Calculated properties

When a top Zr atom (originally bonded to 6 F; already out on the surface, 6.4 Å from its lattice site) carrying 1 THF on F-terminated m-ZrO2(-111) (18.0 F nm⁻²) (in a rebuilt form of the surface, 1.33 nm² cell) is calculated with r²SCAN+rVV10 (remark: includes a rearrangement of the surface; the surface has many rebuilt forms, and lower ones may exist; the surface is metastable, as it has a lower form), the Bader charge of the Zr atom is 2.83 e, the total Bader charge of the ligands is 0.15 e, the outward displacement of the Zr atom is -0.39 Å, the length of the Zr atom's shortest bond to the surface is 2.08 Å and the number of the Zr atom's remaining bonds to the surface is 3.